DFT results

We ran r2SCAN+rVV10, from the optical spectrum on Sc$_{3}$In$_{2}$Se$_{4}$ [P$\bar{3}$m1] and found that its Drude plasma energy ħω_p is 3.31 eV.
When PdTe [R3m] is calculated with r2SCAN, from the optical spectrum, the Drude plasma energy ħω_p is 3.75 eV.
We ran r2SCAN+rVV10, from the optical spectrum on BaCuSn$_{2}$ [Cmcm] and found that its Drude plasma energy ħω_p is 4.20 eV.
When milotaite (PdSbSe) is calculated with r2SCAN, from the optical spectrum, the Drude plasma energy ħω_p is 2.91 eV.
We ran r2SCAN+rVV10, from the optical spectrum on BaGaSn [P3m1] and found that its Drude plasma energy ħω_p is 3.29 eV.
When Lu$_{2}$Ni$_{12}$P$_{7}$ [P$\bar{6}$] is calculated with r2SCAN, from the optical spectrum, the Drude plasma energy ħω_p is 1.91 eV.
We ran PBE, from the optical spectrum on MgPtSn [F-43m] (wavelength: 633, thickness: 10) and found that its Drude plasma energy ħω_p is 7.01 eV.
We ran r2SCAN+rVV10, from the optical spectrum on Ac2NiPo6 [Amm2] and found that its Drude plasma energy ħω_p is 5.38 eV.
We ran r2SCAN, from the optical spectrum on MgTaN$_{2}$ [P6$_{3}$/mmc] and found that its Drude plasma energy ħω_p is 2.66 eV.
We ran r2SCAN+rVV10, from the optical spectrum on eta-Cu2In [P63/mmc] and found that its Drude plasma energy ħω_p is 7.65 eV.
When CaAl [Pm$\bar{3}$m] is calculated with r2SCAN, from the optical spectrum, the Drude plasma energy ħω_p is 5.98 eV.
We ran r2SCAN+rVV10, from the optical spectrum on YSeS [P21/c] and found that its Drude plasma energy ħω_p is 2.10 eV.
We ran r2SCAN, from the optical spectrum on Ba2YIrO6 [Fm-3m] and found that its Drude plasma energy ħω_p is 1.86 eV.
We ran r2SCAN, from the optical spectrum on CsCl-type LuPd and found that its Drude plasma energy ħω_p is 7.13 eV.
When In4Sn [R3m] (wavelength: 633, thickness: 10) is calculated with r2SCAN, from the optical spectrum, the Drude plasma energy ħω_p is 8.49 eV.
When Sr$_{2}$IrSiC$_{6}$ [P$\bar{6}$m2] (wavelength: 633, thickness: 10) is calculated with PBEsol, from the optical spectrum, the Drude plasma energy ħω_p is 4.45 eV.
When CuBe2 [Fd-3m] is calculated with r2SCAN, from the optical spectrum, the Drude plasma energy ħω_p is 5.89 eV.
We ran r2SCAN, from the optical spectrum on LiAu$_{2}$Zn [Fm$\bar{3}$m] and found that its Drude plasma energy ħω_p is 8.78 eV.
When Au$_{4}$Zn$_{3}$Al$_{5}$ [P$\bar{4}$2m] is calculated with r2SCAN, from the optical spectrum, the Drude plasma energy ħω_p is 7.14 eV.
When Dy$_{2}$Sc$_{3}$S$_{6}$ [C2/m] is calculated with r2SCAN, from the optical spectrum, the Drude plasma energy ħω_p is 4.31 eV.
When CaRh$_{2}$Si$_{2}$ [I4/mmm] is calculated with r2SCAN, from the optical spectrum, the Drude plasma energy ħω_p is 4.61 eV.
We ran r2SCAN, from the optical spectrum on BaSr [Pm$\bar{3}$m] (wavelength: 633, thickness: 10) and found that its Drude plasma energy ħω_p is 2.33 eV.
When Li$_{5}$Sn$_{2}$ [R$\bar{3}$m] is calculated with r2SCAN, from the optical spectrum, the Drude plasma energy ħω_p is 4.23 eV.
When Pd$_{4}$ZnAl$_{3}$ [P4/mmm] is calculated with r2SCAN, from the optical spectrum, the Drude plasma energy ħω_p is 7.58 eV.
We ran r2SCAN, from the optical spectrum on Li2MgIr [P-43m] and found that its Drude plasma energy ħω_p is 5.25 eV.
When KNaSn [P63/mmc] (wavelength: 1064, thickness: 10) is calculated with PBEsol, from the optical spectrum, the Drude plasma energy ħω_p is 4.62 eV.
We ran PBEsol, from the optical spectrum on CaNiN [P4/mmm] (wavelength: 633, thickness: 10) and found that its Drude plasma energy ħω_p is 4.69 eV.
When MoSe$_{2}$S$_{2}$ [R$\bar{3}$] is calculated with r2SCAN, from the optical spectrum, the Drude plasma energy ħω_p is 1.61 eV.
When PbAc$_{2}$Th$_{2}$O$_{6}$ [I4/mmm] (wavelength: 633, thickness: 200) is calculated with PBEsol, from the optical spectrum, the Drude plasma energy ħω_p is 3.00 eV.
We ran PBEsol, from the optical spectrum on TiReTc [P-3m1] (wavelength: 633, thickness: 10) and found that its Drude plasma energy ħω_p is 5.16 eV.
When Pd$_{2}$InTe [Fm$\bar{3}$m] is calculated with r2SCAN+rVV10, from the optical spectrum, the Drude plasma energy ħω_p is 4.69 eV.
When Zr2CSb [P63/mmc] (wavelength: 450, thickness: 10) is calculated with PBEsol, from the optical spectrum, the Drude plasma energy ħω_p is 4.99 eV.